Formula  Symmetry  Case  Theory  Surface energy γ [J/m^2]
In₂Se₅  I4/m  (100) slab, terminated by 2 Se over In₂Se  r2SCAN+rVV10  0.34
Ba₃MgPtO₆  R3̄c  (112̄0) slab, terminated by 2 Ba over 2 O  DFT (r2SCAN)  0.92
C₂₄H₂₂Na₂O₁₂P₄  P1̄  (001) slab, terminated by Na over O  r2SCAN+rVV10  0.51
SrPdPt  Imma  (001) slab, terminated by a half-occupied layer of Pd over Sr  DFT (r2SCAN)  1.16
SrLu₂O₄  Pnma  (001) slab, terminated by O over O and Sr  DFT (r2SCAN)  1.16
Y₃MnAlS₇  P6₃  (123̄0) slab, terminated by 2 S over S  DFT (r2SCAN)  0.73
NiSb₂F₈  C2/c  (001) slab, terminated by F over F  r2SCAN+U  0.27
CaNbO₄  P1̄  (100) slab, terminated by O over O and Ca  DFT (r2SCAN)  0.92